Computed values

Within DFT-r2SCAN, CsCl-type LaAg [Pm-3m] is found to have an E<sub>form</sub> of -0.26 eV per atom.

Within vdW-DF2, BiTlTe<sub>2</sub> [R-3m] is found to have an E<sub>form</sub> of -0.33 eV per atom.